Relaxed structures from a DFT study of Al on Zr's site next to Ta on Hf's site in HfZrO4 (Pc)

They can include metastable forms and reference structures, such as a clean host or a free molecule. Learned potentials proposed many of the starting structures, and made any amorphous part.

A periodic cell (AlHf23O96TaZr23, charge -2), relaxed in DD-r2SCAN (20.5% exact exchange):
144
Lattice="-5.2573 -10.0683 5.0593 -5.2122 5.0342 -10.1186 5.2723 -5.0342 -10.1186" pbc="T T T"
Zr -0.103 -1.193 -17.689
O -1.367 -4.882 -16.366
O -1.366 0.189 -16.43
O -0.679 -2.199 -15.899
Hf -2.396 -1.178 -15.184
Hf -2.309 -6.259 -15.071
Hf 0.222 -3.897 -15.118
O -3.748 -5.208 -13.908
O -3.78 -0.191 -13.929
O -1.167 0.167 -13.913
O -1.025 -4.954 -13.813
O -4.509 -7.898 -13.357
O -4.511 -2.881 -13.353
O 0.74 -2.82 -13.369
O -1.881 -2.197 -13.397
O -1.905 -7.145 -13.203
Zr -2.738 1.181 -12.65
Zr -2.723 -8.886 -12.637
Zr -5.354 -6.213 -12.643
Zr -2.705 -3.879 -12.638
Zr 2.5 -3.873 -12.649
Zr -0.12 -1.179 -12.638
Al -0.354 -6.267 -12.392
O 1.118 -5.283 -11.519
O -4.011 -10.235 -11.363
O -1.383 -9.89 -11.369
O -4 -5.238 -11.355
O -1.402 -4.916 -11.364
O 3.827 -4.866 -11.363
O -3.983 -0.196 -11.386
O -1.374 0.182 -11.37
O -0.7 -2.216 -10.861
O -3.321 2.2 -10.866
O -3.314 -7.905 -10.787
O -5.924 -7.218 -10.845
O -0.702 -7.21 -10.784
O -3.291 -2.871 -10.842
O 1.92 -2.891 -10.81
O -5.932 -2.191 -10.847
Hf 0.185 -3.925 -10.179
Hf -2.432 -11.242 -10.099
Hf -5.05 -8.888 -10.099
Hf 0.205 -8.883 -10.099
Hf -2.448 -6.223 -10.088
Hf 2.798 -6.234 -10.135
Hf -5.048 -3.863 -10.134
Hf -2.422 -1.177 -10.12
Hf -5.055 1.149 -10.124
O 1.427 -5.23 -8.907
O -6.395 -4.851 -8.875
O -1.186 -4.849 -8.862
O -3.788 -0.184 -8.872
O -1.174 0.171 -8.861
O -3.803 -10.238 -8.843
O -1.181 -9.867 -8.842
O -3.806 -5.23 -8.803
O 4.062 -4.857 -8.846
O -6.402 0.175 -8.82
O -4.518 -2.856 -8.386
O -4.523 2.182 -8.352
O -1.912 -12.221 -8.296
O -4.541 -7.897 -8.278
O 0.708 -7.915 -8.265
O -7.116 -7.225 -8.336
O -1.919 -7.193 -8.276
O 3.321 -7.201 -8.295
O 0.714 -2.884 -8.325
O -7.131 -2.165 -8.29
O -1.889 -2.165 -8.332
Zr -0.129 -11.233 -7.578
Zr -2.77 -8.883 -7.566
Zr -0.149 -6.218 -7.588
Zr 2.476 -3.865 -7.607
Zr -7.987 -3.846 -7.556
Zr -2.768 -3.829 -7.595
Zr -0.118 -1.192 -7.592
Zr -2.777 1.189 -7.584
Zr 2.5 -8.912 -7.548
Zr -5.391 -6.176 -7.522
Zr -5.347 -1.241 -7.515
O -6.761 -4.995 -6.41
O -4.026 -0.11 -6.359
O -4.008 -10.26 -6.297
O 1.221 -10.251 -6.297
O -1.4 -9.881 -6.301
O -9.313 -5.191 -6.289
O 1.232 -5.224 -6.339
O -1.398 -4.829 -6.325
O -1.37 0.208 -6.317
O -4.015 -5.098 -6.203
O -3.39 -2.658 -5.951
O -0.708 -12.259 -5.772
O -3.335 -7.856 -5.756
O 1.914 -7.885 -5.757
O -0.712 -7.203 -5.756
O 1.928 -2.857 -5.785
O -0.684 -2.192 -5.793
O -3.34 2.24 -5.821
O -5.941 -7.234 -5.742
O -8.538 -2.858 -5.71
O -5.88 -2.238 -5.696
Hf -2.439 -11.262 -5.059
Hf -7.688 -6.19 -5.053
Hf 0.188 -3.868 -5.068
Hf 0.174 -13.929 -5.035
Hf -5.056 -8.896 -5.033
Hf 0.192 -8.895 -5.048
Hf -2.438 -6.168 -5.032
Hf -2.385 -1.123 -5.049
Ta -4.732 -3.716 -4.766
O -3.626 0.002 -3.939
O -3.799 -10.271 -3.79
O -1.183 -9.901 -3.799
O -9.05 -5.212 -3.782
O -1.187 -4.863 -3.818
O -6.394 -4.781 -3.83
O -1.094 0.199 -3.779
O -3.903 -5.353 -3.687
O -1.915 -12.246 -3.256
O -1.924 -7.212 -3.258
O 0.713 -2.873 -3.274
O -1.888 -2.11 -3.261
O -4.568 -7.958 -3.2
O -7.162 -7.181 -3.247
O -4.652 -2.647 -3.104
Zr -2.856 -3.785 -2.585
Zr -2.774 -8.887 -2.517
Zr -5.423 -6.216 -2.508
Zr -0.16 -6.21 -2.529
Zr -0.136 -1.185 -2.511
O -1.402 -9.89 -1.264
O -1.389 -4.854 -1.266
O -4.012 -10.261 -1.245
O -4.041 -5.212 -1.216
O -3.315 -7.876 -0.7
O -5.959 -7.213 -0.669
O -3.348 -2.863 -0.652
O -0.725 -2.195 -0.706
Hf -2.438 -11.243 0.01
Hf -5.042 -8.883 0.015
Hf -2.439 -6.171 0.004
O -3.785 -10.251 1.281
O -3.816 -5.217 1.288
O -4.547 -7.884 1.825

A periodic cell (AlHf23O96TaZr23), relaxed in r2SCAN:
144
Lattice="-5.2808 -10.1022 5.078 -5.2348 5.0511 -10.1561 5.2962 -5.0511 -10.1561" pbc="T T T"
Zr -0.109 -1.196 -17.762
O -1.358 -4.859 -16.458
O -1.375 0.189 -16.494
O -0.676 -2.215 -15.954
Hf -2.347 -6.233 -15.16
Hf 0.227 -3.926 -15.2
Hf -2.401 -1.187 -15.246
O -3.742 -5.214 -13.95
O -3.789 -0.186 -13.988
O -1.163 0.166 -13.958
O -0.976 -5.026 -13.897
O -1.883 -2.216 -13.454
O -4.535 -7.923 -13.413
O -4.531 -2.88 -13.405
O 0.749 -2.877 -13.431
O -1.876 -7.23 -13.343
Zr -2.751 -8.919 -12.67
Zr -5.38 -6.235 -12.678
Zr -2.713 -3.885 -12.665
Zr 2.531 -3.888 -12.697
Zr -0.11 -1.205 -12.691
Zr -2.74 1.176 -12.695
Al -0.309 -6.361 -12.517
O 1.154 -5.327 -11.588
O -4.034 -10.288 -11.4
O -1.399 -9.943 -11.396
O -4.026 -5.242 -11.393
O -1.395 -4.942 -11.425
O 3.88 -4.881 -11.425
O -4.008 -0.191 -11.429
O -1.377 0.176 -11.4
O -0.7 -7.261 -10.884
O -5.957 -7.246 -10.869
O -3.31 -2.873 -10.857
O 1.933 -2.908 -10.866
O -5.949 -2.182 -10.869
O -0.706 -2.238 -10.899
O -3.337 2.206 -10.893
O -3.337 -7.923 -10.849
Hf 2.816 -6.232 -10.187
Hf 0.192 -3.959 -10.245
Hf -5.071 1.169 -10.181
Hf -2.447 -11.3 -10.15
Hf -5.073 -8.931 -10.143
Hf 0.178 -8.923 -10.145
Hf -2.445 -6.245 -10.149
Hf -5.068 -3.868 -10.148
Hf -2.421 -1.185 -10.148
O 1.432 -5.249 -8.957
O -3.811 -10.294 -8.878
O -1.183 -9.92 -8.875
O -3.805 -5.243 -8.863
O -6.414 -4.864 -8.865
O -1.191 -4.859 -8.898
O 4.079 -4.869 -8.898
O -3.814 -0.183 -8.912
O -6.449 0.2 -8.889
O -1.16 0.181 -8.869
O -1.899 -12.294 -8.359
O 3.335 -7.217 -8.354
O 0.704 -2.896 -8.369
O -7.174 -2.169 -8.364
O -4.555 2.173 -8.379
O -4.555 -7.931 -8.328
O 0.703 -7.939 -8.325
O -7.166 -7.23 -8.343
O -1.918 -7.227 -8.337
O -4.529 -2.869 -8.338
O -1.914 -2.164 -8.327
Zr -0.124 -11.273 -7.6
Zr -2.772 -8.922 -7.605
Zr 2.496 -8.92 -7.603
Zr -5.384 -6.219 -7.575
Zr -0.145 -6.241 -7.619
Zr -2.759 -3.871 -7.629
Zr 2.485 -3.878 -7.645
Zr -7.998 -3.847 -7.58
Zr -5.406 -1.179 -7.634
Zr -0.108 -1.212 -7.621
Zr -2.788 1.19 -7.625
O 1.237 -5.236 -6.367
O -4.011 -0.233 -6.359
O -4.026 -10.302 -6.322
O 1.237 -10.286 -6.314
O -1.403 -9.919 -6.32
O -9.298 -5.226 -6.322
O -4.033 -5.145 -6.29
O -6.668 -4.874 -6.308
O -1.398 -4.841 -6.336
O -1.453 0.137 -6.303
O -0.715 -12.309 -5.793
O -3.352 -7.877 -5.8
O 1.915 -7.899 -5.799
O -5.975 -7.25 -5.782
O -0.715 -7.228 -5.78
O 1.913 -2.841 -5.82
O -5.973 -2.216 -5.839
O -0.709 -2.162 -5.755
O -3.358 2.205 -5.85
O -8.583 -2.852 -5.746
O -3.291 -2.748 -5.73
Hf 0.195 -13.973 -5.063
Hf -2.447 -11.303 -5.075
Hf -5.073 -8.928 -5.071
Hf 0.196 -8.916 -5.064
Hf -7.713 -6.227 -5.068
Hf -2.452 -6.194 -5.059
Hf 0.198 -3.887 -5.083
Ta -2.412 -1.155 -5.09
Hf -5.09 -3.794 -4.97
O -3.573 -0.055 -3.996
O -3.813 -10.29 -3.804
O -1.179 -9.927 -3.803
O -9.09 -5.238 -3.799
O -3.819 -5.161 -3.774
O -6.451 -4.858 -3.789
O -1.19 -4.848 -3.817
O -1.097 0.143 -3.828
O -1.941 -2.127 -3.358
O -1.935 -12.277 -3.262
O -4.553 -7.916 -3.276
O -7.194 -7.227 -3.272
O -1.941 -7.214 -3.27
O 0.712 -2.88 -3.284
O -4.606 -2.718 -3.19
Zr -2.776 -8.917 -2.533
Zr -5.415 -6.239 -2.519
Zr -0.156 -6.229 -2.548
Zr -2.83 -3.778 -2.511
Zr -0.101 -1.182 -2.536
O -4.06 -10.271 -1.251
O -1.423 -4.855 -1.272
O -1.418 -9.911 -1.242
O -4.064 -5.228 -1.244
O -0.751 -2.218 -0.771
O -3.345 -7.889 -0.725
O -5.996 -7.276 -0.728
O -3.348 -2.888 -0.666
Hf -2.45 -11.284 0.013
Hf -5.056 -8.908 0.025
Hf -2.464 -6.201 -0.01
O -3.783 -10.273 1.287
O -3.841 -5.242 1.281
O -4.561 -7.925 1.83

A periodic cell (AlHf23O96TaZr23, charge -1, net moment 1 μB), relaxed in r2SCAN:
144
Lattice="-5.2808 -10.1022 5.078 -5.2348 5.0511 -10.1561 5.2962 -5.0511 -10.1561" pbc="T T T"
Zr -0.1 -1.2 -17.747
O -1.342 -4.869 -16.532
O -1.363 0.176 -16.487
O -0.674 -2.23 -15.906
Hf -2.337 -6.181 -15.172
Ta 0.231 -3.928 -15.198
Hf -2.401 -1.193 -15.224
O -1.261 -4.65 -14.07
O -3.828 -5.26 -13.95
O -3.81 -0.181 -13.995
O -1.166 0.205 -13.963
O 0.719 -2.847 -13.478
O -4.511 -7.922 -13.392
O -4.544 -2.89 -13.414
O -1.954 -2.097 -13.361
O -1.796 -7.12 -13.308
Zr -2.73 -8.875 -12.679
Zr -5.388 -6.22 -12.689
Zr -2.723 -3.887 -12.709
Zr 2.502 -3.902 -12.721
Zr -0.131 -1.196 -12.695
Zr -2.747 1.176 -12.705
Al -0.221 -6.486 -12.346
O 1.179 -5.382 -11.55
O -1.339 -4.995 -11.493
O -4.011 -10.278 -11.407
O -1.386 -9.924 -11.394
O -4.007 -5.242 -11.398
O 3.872 -4.868 -11.416
O -4.001 -0.197 -11.434
O -1.376 0.193 -11.402
O -5.948 -7.239 -10.859
O 1.923 -2.916 -10.889
O -5.943 -2.186 -10.87
O -0.701 -2.235 -10.878
O -3.326 2.206 -10.896
O -3.317 -7.913 -10.847
O -0.686 -7.293 -10.781
O -3.299 -2.89 -10.835
Hf 2.829 -6.241 -10.181
Hf 0.195 -3.958 -10.241
Hf -2.422 -1.186 -10.16
Hf -5.059 1.171 -10.183
Hf -2.447 -11.293 -10.145
Hf 0.205 -8.98 -10.116
Hf -5.065 -8.927 -10.148
Hf -2.449 -6.221 -10.149
Hf -5.057 -3.87 -10.148
O -3.811 -10.278 -8.882
O -1.184 -9.93 -8.863
O 1.438 -5.256 -8.95
O -3.815 -5.243 -8.866
O -6.433 -4.859 -8.871
O -1.194 -4.857 -8.922
O 4.091 -4.873 -8.886
O -3.821 -0.184 -8.914
O -6.449 0.199 -8.916
O -1.176 0.175 -8.888
O 0.713 -2.901 -8.376
O -7.18 -2.166 -8.354
O -4.548 2.194 -8.398
O -1.919 -12.289 -8.338
O 0.695 -7.958 -8.297
O -4.56 -7.929 -8.322
O -7.181 -7.216 -8.331
O -1.939 -7.214 -8.316
O 3.337 -7.212 -8.328
O -4.551 -2.879 -8.331
O -1.931 -2.159 -8.321
Zr -0.131 -11.296 -7.588
Zr -2.776 -8.919 -7.597
Zr 2.501 -8.92 -7.607
Zr -5.399 -6.221 -7.585
Zr -0.153 -6.244 -7.626
Zr -2.78 -3.858 -7.6
Zr 2.486 -3.888 -7.636
Zr -8.015 -3.845 -7.581
Zr -5.403 -1.163 -7.634
Zr -0.124 -1.207 -7.623
Zr -2.793 1.182 -7.608
O 1.235 -5.242 -6.371
O -1.399 -4.869 -6.352
O -4.01 -0.219 -6.366
O -4.032 -10.307 -6.321
O 1.245 -10.286 -6.319
O -1.408 -9.929 -6.318
O -9.298 -5.223 -6.317
O -4.043 -5.212 -6.297
O -6.665 -4.859 -6.304
O -1.381 0.203 -6.338
O -0.714 -12.302 -5.77
O -3.347 -7.904 -5.777
O 1.922 -7.914 -5.774
O -5.973 -7.239 -5.768
O -0.719 -7.238 -5.779
O 1.938 -2.861 -5.806
O -5.972 -2.19 -5.804
O -0.69 -2.198 -5.806
O -3.36 2.2 -5.825
O -3.327 -2.862 -5.747
O -8.584 -2.839 -5.732
Hf 0.203 -13.974 -5.056
Hf -2.463 -11.307 -5.077
Hf -5.085 -8.932 -5.07
Hf 0.184 -8.93 -5.072
Hf -7.716 -6.223 -5.06
Hf -2.459 -6.203 -5.066
Hf 0.191 -3.884 -5.095
Hf -2.43 -1.155 -5.087
Hf -5.076 -3.805 -5
O -3.735 -0.024 -3.962
O -3.828 -10.296 -3.806
O -1.216 -9.915 -3.807
O -9.078 -5.22 -3.792
O -3.835 -5.182 -3.778
O -1.201 -4.851 -3.83
O -6.462 -4.835 -3.781
O -1.142 0.176 -3.809
O -1.93 -12.285 -3.265
O -4.567 -7.927 -3.256
O -7.195 -7.22 -3.259
O -1.949 -7.208 -3.257
O 0.705 -2.878 -3.284
O -1.93 -2.14 -3.258
O -4.592 -2.755 -3.139
Zr -0.155 -6.227 -2.559
Zr -2.784 -8.921 -2.535
Zr -5.424 -6.232 -2.521
Zr -2.814 -3.801 -2.513
Zr -0.129 -1.179 -2.534
O -4.035 -10.295 -1.253
O -1.405 -4.861 -1.281
O -1.405 -9.911 -1.249
O -4.043 -5.259 -1.24
O -3.344 -7.912 -0.708
O -5.986 -7.244 -0.696
O -0.729 -2.2 -0.732
O -3.332 -2.916 -0.633
Hf -2.454 -11.28 0.011
Hf -5.078 -8.929 0.006
Hf -2.452 -6.217 -0.014
O -3.812 -10.277 1.282
O -3.838 -5.261 1.285
O -4.576 -7.936 1.842

A periodic cell (AlHf23O96TaZr23, charge -2), relaxed in r2SCAN:
144
Lattice="-5.2808 -10.1022 5.078 -5.2348 5.0511 -10.1561 5.2962 -5.0511 -10.1561" pbc="T T T"
Zr -0.101 -1.198 -17.756
O -1.374 0.19 -16.487
O -1.378 -4.9 -16.419
O -0.682 -2.211 -15.957
Hf 0.224 -3.912 -15.176
Hf -2.403 -1.182 -15.244
Hf -2.321 -6.281 -15.128
O -3.756 -5.226 -13.959
O -3.79 -0.196 -13.981
O -1.166 0.168 -13.964
O -1.014 -4.98 -13.862
O -1.891 -2.205 -13.45
O -4.531 -7.925 -13.409
O -4.535 -2.894 -13.403
O 0.741 -2.832 -13.419
O -1.911 -7.172 -13.258
Zr -2.735 -8.918 -12.687
Zr -5.377 -6.233 -12.691
Zr -2.715 -3.889 -12.686
Zr 2.516 -3.885 -12.697
Zr -0.117 -1.183 -12.686
Zr -2.749 1.184 -12.701
Al -0.356 -6.283 -12.443
O 1.118 -5.3 -11.564
O -4.032 -10.269 -11.402
O -1.391 -9.922 -11.409
O -4.02 -5.257 -11.393
O -1.41 -4.933 -11.405
O 3.841 -4.882 -11.4
O -4.002 -0.199 -11.425
O -1.383 0.183 -11.408
O -5.95 -7.245 -10.884
O -3.307 -2.877 -10.881
O -5.959 -2.203 -10.886
O -0.703 -2.228 -10.9
O -3.337 2.209 -10.907
O -3.329 -7.928 -10.826
O -0.704 -7.239 -10.831
O 1.929 -2.897 -10.848
Hf 2.813 -6.256 -10.173
Hf -5.07 -3.877 -10.174
Hf 0.189 -3.939 -10.22
Hf -2.43 -1.18 -10.16
Hf -5.076 1.151 -10.163
Hf -2.44 -11.28 -10.139
Hf -5.071 -8.917 -10.138
Hf 0.207 -8.911 -10.138
Hf -2.457 -6.245 -10.127
O -3.814 -10.274 -8.875
O -1.181 -9.897 -8.874
O 1.439 -5.248 -8.942
O -6.418 -4.866 -8.906
O -1.185 -4.862 -8.896
O 4.086 -4.87 -8.877
O -3.8 -0.189 -8.904
O -6.425 0.18 -8.85
O -1.173 0.174 -8.893
O -3.818 -5.254 -8.834
O -7.151 -7.248 -8.367
O -4.543 -2.871 -8.418
O 0.714 -2.895 -8.356
O -1.901 -2.169 -8.364
O -4.545 2.187 -8.385
O -1.923 -12.26 -8.329
O -4.565 -7.926 -8.309
O 0.71 -7.941 -8.299
O -1.928 -7.217 -8.311
O 3.333 -7.223 -8.327
O -7.166 -2.169 -8.323
Zr -0.129 -11.27 -7.608
Zr -2.781 -8.912 -7.596
Zr 2.513 -8.942 -7.577
Zr -5.412 -6.197 -7.55
Zr -0.149 -6.238 -7.619
Zr -8.021 -3.859 -7.587
Zr 2.489 -3.878 -7.639
Zr -2.779 -3.841 -7.627
Zr -0.117 -1.196 -7.622
Zr -2.788 1.192 -7.613
Zr -5.369 -1.248 -7.547
O 1.234 -5.242 -6.36
O -6.794 -5.01 -6.428
O -4.049 -0.11 -6.379
O -4.029 -10.294 -6.316
O 1.221 -10.285 -6.316
O -1.411 -9.913 -6.32
O -9.358 -5.209 -6.308
O -1.408 -4.844 -6.345
O -1.38 0.21 -6.335
O -4.04 -5.114 -6.22
O -3.404 -2.667 -5.972
O -0.712 -12.303 -5.792
O -3.352 -7.875 -5.777
O 1.921 -7.908 -5.777
O -5.97 -7.26 -5.76
O -0.716 -7.229 -5.777
O 1.937 -2.863 -5.805
O -0.687 -2.202 -5.812
O -3.355 2.25 -5.841
O -8.577 -2.864 -5.73
O -5.906 -2.258 -5.717
Hf 0.175 -13.975 -5.056
Hf -2.448 -11.3 -5.079
Hf -5.076 -8.924 -5.053
Hf 0.192 -8.923 -5.069
Hf -7.725 -6.214 -5.075
Hf -2.448 -6.183 -5.051
Hf 0.19 -3.881 -5.089
Hf -2.394 -1.129 -5.067
Ta -4.762 -3.726 -4.79
O -3.637 0.001 -3.954
O -3.81 -10.307 -3.802
O -1.182 -9.931 -3.812
O -9.086 -5.233 -3.796
O -1.186 -4.877 -3.829
O -6.421 -4.793 -3.849
O -1.094 0.203 -3.79
O -3.915 -5.368 -3.696
O -1.927 -12.284 -3.269
O -7.198 -7.204 -3.261
O -1.935 -7.233 -3.27
O 0.713 -2.887 -3.287
O -1.9 -2.115 -3.272
O -4.59 -7.984 -3.214
O -4.67 -2.655 -3.131
Zr -2.859 -3.801 -2.589
Zr -2.785 -8.914 -2.528
Zr -5.447 -6.232 -2.522
Zr -0.158 -6.232 -2.541
Zr -0.134 -1.192 -2.522
O -1.412 -9.923 -1.265
O -1.397 -4.87 -1.265
O -4.034 -10.295 -1.245
O -4.06 -5.23 -1.214
O -3.33 -7.899 -0.699
O -5.986 -7.239 -0.671
O -3.366 -2.867 -0.657
O -0.73 -2.208 -0.707
Hf -2.448 -11.281 0.008
Hf -5.064 -8.911 0.013
Hf -2.449 -6.193 0.004
O -3.797 -10.289 1.287
O -3.828 -5.236 1.295
O -4.571 -7.911 1.831
